DFT results

Q: What does PBEsol give for Sn4Ge2Se3Te3 (space group P3m1) (shear strain of +2.25% between the [0001] and [11-20] directions)?
A: The strain energy is 1.525 meV per atom and the tangential stress is 0.841 GPa.

Q: What does Stillinger-Weber (force field) give for Cd4SSe2Te (space group P3m1) (+1.5% biaxial (0001) strain at constant perpendicular cell length)?
A: The strain energy is 4.695 meV per atom and the average in-plane stress (tensile positive) is 1.731 GPa.

Q: What does PET-OMAD-S (machine-learned potential) give for AuCuSn2 (space group P-3m1) (-1.2% axial strain in the [0001] direction)?
A: The strain energy is 0.922 meV per atom and the uniaxial stress (tension positive) is -1.198 GPa.

Q: What does MACE-MPA-0 (machine-learned potential) give for an atomically thin sheet of FeI2 (isotropic in-plane strain of +1%) (remark: not the ground state)?
A: The strain energy is 1.143 meV per atom and the avg. in-plane σ2D (tension > 0) is 0.378 N/m.

Q: What does Stillinger-Weber (force field) give for CdHgSTe (space group Pmm2) (+1% biaxial (001) strain at constant perpendicular cell length)?
A: The strain energy is 1.836 meV per atom and the average in-plane stress (tensile positive) is 1.000 GPa.

Task: estimate the PET-MAD-S 1.6 (machine-learned potential) result for Ba2ZrSi2O8 (space group P4bm) ((001) plane strained biaxially by +1.5%).
Answer: strain energy 4.005 meV per atom and average in-plane stress (tensile positive) 2.814 GPa

Task: estimate the PBE result for Na4B2O5 (space group C2/c) ((100) plane strained biaxially by -1%).
Answer: strain energy 0.752 meV per atom and average in-plane stress (tensile positive) -0.816 GPa

Task: estimate the GFN1-xTB (tight binding) result for an atomically thin sheet of MoSe2 (in-plane uniaxial ε = +2.4%, ⊥ shortest lattice translation, other dimensions kept constant).
Answer: strain energy 4.330 meV per atom and σ2D (uniaxial, tensile positive) 1.717 N/m